Calculated properties

| compound | symmetry | theory | bulk modulus B_0 [GPa] |
|---|---|---|---|
| Fe2Co5Si | Pbam, #55 | PET-OMat-S (machine-learned potential) | 186 |